Calculated properties

[r²SCAN-D4//ωB97X-D3(BJ)] the gas-phase dissociative ionization e⁻ + Sc(NMe2)2(OH) → Sc(NMe2)2⁺ + OH + 2 e⁻ (remark: not checked against measurements): thermochemical threshold at 0 K = 10.62 eV
[r²SCAN-D4//ωB97X-D3(BJ)] gas-phase ion-pair formation e⁻ + HfBr(NMe2) → HfBr⁻ + NMe2⁺ (rearranged) + e⁻ (remark: not checked against measurements; the spin-orbit correction may lower a closed shell slightly too much): thermochemical threshold at 0 K = 9.30 eV
[ωB97M-V//ωB97X-D3(BJ)] gas-phase dissociative ionization e⁻ + Fe(C6H6)(C4H6) → Fe(C6H6) + 1,3-C4H6⁺ + 2 e⁻, ligand: butadiene (remark: not checked against measurements; the double hybrid and the other functionals disagree; spin-contaminated): thermochemical threshold at 0 K = 10.86 eV
[B2GP-PLYP-D3(BJ)//ωB97X-D3(BJ)] the gas-phase dissociative electron attachment e⁻ + CoCp(CO)(thf) → CoCp(thf)⁻ (as loosely held pieces) + CO, thf: tetrahydrofuran (remark: not checked against measurements; a ground state's spin is unsure; spin-contaminated): thermochemical threshold at 0 K = 1.04 eV
[B2GP-PLYP-D3(BJ)//ωB97X-D3(BJ)] gas-phase dissociative electron attachment e⁻ + Pt(MeCp)HMe2 → PtHMe2⁻ + MeCp (remark: not checked against measurements): thermochemical threshold at 0 K = 1.58 eV
[PBE0-D3(BJ)//ωB97X-D3(BJ)] gas-phase dissociative ionization e⁻ + CoCp(CO)(thf) → Co(CO)(thf)⁺ + Cp + 2 e⁻, thf: tetrahydrofuran (remark: not checked against measurements; the double hybrid and the other functionals disagree; a ground state's spin is unsure): thermochemical threshold at 0 K = 8.57 eV
[CCSD(T)//ωB97X-D3(BJ)] CO⁺ + Ru(CO)2(PH3) + 2e⁻ fragmentation channel of gas-phase Ru(CO)3(PH3) under electron impact (remark: not checked against measurements; some of this molecule's thresholds have a large triples correction): thermochemical threshold at 0 K = 15.73 eV
[r²SCAN-D4//ωB97X-D3(BJ)] the gas-phase dissociative ionization e⁻ + Pt(OH)(Me-amd) → Pt(OH) + Me-amd⁺ (rearranged) + 2 e⁻, Me-amd: N,N'-dimethylacetamidinato (remark: not checked against measurements): thermochemical threshold at 0 K = 12.09 eV